Crystal; Symmetry; Theory; CIE 1976 lightness; CIELAB red-green coordinate a*; CIE b*; Chroma in the CIE L*a*b* colour space
tetragonal Pd9TiY2; P4/mmm; r2SCAN meta-GGA; 77; 5; -2; 5
orthorhombic In5Ho3; Cmcm; r2SCAN meta-GGA; 79; 2; 2; 3